First-principles data

1. H-capped (2×2) InP(001), reaction Sb2(g) → Sb2* (adsorption of a growth species), single H on every dimer, 1.39 nm² surface cell: HSE06-D3(BJ)//r²SCAN+rVV10 (remark: not checked against measurements) adsorption energy (negative = exothermic) -1.61 eV
2. one HF molecule on free-standing graphene with a four-atom hole (one C and its three neighbours): RPBE-D3(0) on r²SCAN+rVV10 geometries (remark: r2SCAN+rVV10 missed its lab check on the few such cases measured) physisorption energy E_phys (negative if exothermic) -0.166 eV